Calculated properties

With BEEF-vdW on rescaled rev-vdW-DF2 geometries, we obtain for outward diffusion of P at the Mo(111) surface (1.9 P atoms/nm², from its most stable site 2.15 to 4.3 Å deep to that on the surface) (remark: not checked against measurements; run without spin, though it may be magnetic; metastable, as a structure with a displaced host atom lies over 1 eV lower; the saddle leads to a state with a displaced host atom; not the effective barrier, as the route passes a lower minimum that would trap the atom) an ETS − EIS without zero-point energy of 0.14 eV. With BEEF-vdW on rescaled rev-vdW-DF2 geometries, we obtain for F diffusing outward at the hexagonal MoSi₂(101̄1) surface with Si termination (least strongly bound atom of the F adlayer (9.8 nm⁻², 7 per cell), from its lowest-energy site within 2.15 Å below the surface to its lowest-energy adsorption site, other adatoms remaining on the surface) (remark: not checked against measurements; a whole plane shifted sideways, so it may depend on the slab's size; the saddle leads to a state with another adatom moved; not the effective barrier, as the route passes a lower minimum that would trap the atom) an ETS − EIS without zero-point energy of 0.05 eV.